Simulation summary

| Compound | Space group | Case | Functional | Remark | Carbon-13 contact hyperfine coupling [MHz] | Dipolar part of the ¹³C hyperfine interaction, (A∥ − A_iso)/2 [MHz] | Local spin population from Voronoi analysis [electrons] |
|---|---|---|---|---|---|---|---|
| C | Fd-3m | B on C's site next to S on C's site, charge 0, spin 1/2, about Cs symmetry, nucleus: C with 3 C at 1.51 to 1.54 Å and 1 S at 1.76 Å, 1.76 Å from the atom with the most spin | DD-PBE0 on HSE06 geometries | - | 114 | 6.29 | 0.060 |
| 4H-silicon carbide | - | complex of a Mg dopant on a Si site and a Mg dopant on a Si site (Mg(Si)–Mg(Si)), 4H polytype, charge 0, spin 2, on the hexagonal site of Si and the quasi-cubic site of Si, about C1 symmetry, nucleus: C with 3 Si at 1.82 to 1.84 Å and 1 Mg at 2.08 Å, 3.21 Å from the atom with the most spin | DD-PBE0 on HSE06 geometries | a state with opposed spins is lower; the ground state is unsure | 6.23 | 4.78 | 0.205 |